Calculated properties

- AlN(10-10), with one F on each top Al and one H on each top N, surface Al atom (bonded to 3 N, and to Cl of the adsorbate; 1.5 Å below the adsorbate-free surface's top heavy atom) beside reacted BCl3 (split into BCl2F (with F from the slab, with no bond to the surface) and Cl (on Al)), coverage 1.08 per nm²: r²SCAN on r²SCAN+rVV10 geometries (remark: other products may be lower) Bader atomic charge q(Al) in the electronic ground state 2.40 e, Bader charge of Al with the core hole (hole charge included) 2.67 e